{"compound": "InGaP (In fraction 0.1875)–AlGaAs (Al fraction 0.0625) heterointerface, pseudomorphic on GaAs(110)", "method": "HSE06 with spin–orbit coupling", "electron barrier from the first layer into the second [eV]": -0.184, "hole barrier from the first layer into the second [eV]": -0.350, "theoretical first layer's gap [eV]": 1.91, "theoretical second layer's gap [eV]": 1.38}
{"compound": "In(101) on Hf2Te(100), lattice match 3", "method": "r2SCAN+rVV10", "work of separation [J/m²]": 1.40, "shortest distance across [Å]": 3.06, "contact potential [eV]": -0.0841}
{"compound": "I4/mmm In(110) on F-43m ZnS(100)", "experiment": "In on ZnS: Schottky barrier for electrons = 1.5 eV (vacuum-cleaved, photoresponse)", "method": "r2SCAN+rVV10 with HSE06 band edges", "remark": "this method failed a lab check: a barrier's change between two metals on one substrate", "electron barrier [eV]": 1.31, "hole barrier [eV]": 2.10}
{"compound": "Fm-3m Au(110) on I-42d CuGaTe2(110)", "method": "r2SCAN+rVV10 with HSE06 band edges", "remark": "this method failed a lab check: a barrier's change between two metals on one substrate", "electron barrier [eV]": 0.843, "hole barrier [eV]": 0.357}
{"compound": "NaInSe2(01-12) on cubic HfO2(111)", "method": "r2SCAN+rVV10", "work of separation [J/m²]": 0.107, "shortest distance across [Å]": 2.32, "interface dipole [eV]": 0.314}
{"compound": "Ta2PdSe6 bilayer", "method": "r2SCAN+rVV10", "remark": "this method failed a lab check: work of separation", "work of separation [J/m²]": 0.339}
{"compound": "InGaSb2(100) [zincblende (110)]/PbTe(110) heterojunction, lattice match 3", "method": "r2SCAN+rVV10 with HSE06 band edges", "valence offset (film less substrate) [eV]": 0.516, "conduction offset (film less substrate) [eV]": 0.243}
{"compound": "Hf5ZnSn3", "space_group": "P6_3/mcm", "method": "DFT (r2SCAN)", "bulk modulus [GPa]": 125}
{"compound": "R-3m Y2C(0001) on R-3m MgAl2Se4(0001)", "method": "r2SCAN+rVV10", "remark": "this method failed a lab check: work of separation", "work of separation [J/m²]": 1.33}
{"compound": "Mg3MoO6", "space_group": "R3", "method": "DFT (r2SCAN)", "shear modulus [GPa]": 79, "Young's modulus [GPa]": 202}
{"compound": "AuI(001)/hexagonal CdSe(10-10) heterojunction", "method": "r2SCAN+rVV10 with HSE06 band edges", "valence offset (film less substrate) [eV]": 0.794, "conduction offset (film less substrate) [eV]": 1.44}
{"compound": "RuB2(100) on hexagonal BN(0001)", "method": "r2SCAN+rVV10", "remark": "this method failed a lab check: work of separation", "work of separation [J/m²]": 0.455}